Formula; Symmetry; Case; Functional; Remark; γ_surf [J m-2]
Ag2In2TeSe3; C2; (001) surface; r2SCAN+rVV10; -; 0.43
O27 Pt8 Y8; Pmm2, #25; (010) surface; r²SCAN; may be polar; 1.67
In1 O6 Sb3; I-42m, #121; (100) surface; r2SCAN+rVV10; -; 0.92
Ba1 Ge1 La2 Te2; P-3m1, #164; (01-12) surface; r²SCAN; -; 0.44
Cl2 N3 Ru1; C2/m, #12; (10-1) surface; r2SCAN+rVV10; -; 0.10
Lu2 O6 W1; P2/c, #13; (013) surface; r²SCAN; -; 1.02
B5 Ge1 Si1; C2, #5; (20-1) surface; r2SCAN+rVV10; -; 2.19
N1 O5 Ta2 Y1; Pc, #7; (10-1) surface; r²SCAN; may be polar; 1.65
K4Zn7Sn6Sb10; R3m; (40-41) surface; r²SCAN; may be polar; 0.43
C2 Ti1; C2/c, #15; (111) surface; r²SCAN; -; 0.88
Ag5 In1 Mg2 Nb2; P4mm, #99; (110) surface; GGA-PBEsol; -; 1.19
Co2 P1; Fm-3m, #225; (110) surface, spin polarisation off; GGA-PBEsol; -; 2.43
Hf1 O1 Zr1; P31m, #157; (2-1-11) surface; r²SCAN; -; 1.92
Si1 Ta2 V3; P63/mmc, #194; (10-10) surface; r²SCAN; -; 2.64
O9 Te3 Tl4; P31, #144; (20-21) surface; r²SCAN; perhaps lowered by a distortion; 0.27
Be1 S2; Pa-3, #205; (511) surface; r²SCAN; -; 0.21
Cs4Te3S3; P1; (1-11) surface; r2SCAN+rVV10; -; 0.26
C16 Si15 Ti1; P3m1, #156; (20-21) surface; r²SCAN; may be polar; 3.30
C9 Ca1 N18 Na12 Sr2; P-3m1, #164; (10-11) surface; r²SCAN; may be polar; 0.81
Au2 Mg1 O4; I41/a, #88; (211) surface; r²SCAN; may be polar; 1.29
skutterudite Ge3Ir2S3; -; (10-11) surface; r2SCAN+rVV10; may be polar; 1.34
As2 La1 P1 Si1; P21, #4; (201) surface; r²SCAN; -; 0.62
GeSe; P63mc; (10-11) surface; r²SCAN; -; 0.28
NaNbTe2; P63/mmc; (10-12) surface; r²SCAN; -; 0.45
Cu1 F2 O2 Rb3; Pmma, #51; (012) surface; r2SCAN+rVV10; -; 0.19
Nb1 Ru2 Ti1; Cmmm, #65; (021) surface; r²SCAN; -; 2.56
Ir4 Si5; P21/m, #11; (100) surface; r²SCAN; -; 2.06
Be4 Mg1 Se5; I-4, #82; (312) surface; r2SCAN+rVV10; -; 0.65
S5 Se3 Si2 Sn4; P1, #1; (10-1) surface; r2SCAN+rVV10; -; 0.20
tialite (Al2TiO5); -; (011) surface; r²SCAN; -; 0.98
Al1 Lu1 O6 Te1; P312, #149; (11-22) surface; r²SCAN; -; 1.50
As9 Si13; P2/m, #10; (101) surface; r²SCAN; -; 0.23